First-principles data

We ran r2SCAN+rVV10 on initially bare MgO(100), after replacing 0.7 O per nm² by 2 Br each (1.41 nm² cell) (remark: from a provisional projection) and found that its mean ICOHP per Br-Mg bond, added Br with 2 Mg neighbors is -1.04 eV and its avg. Br-Mg bond order from ICOBI, added Br on 2 Mg is 0.16.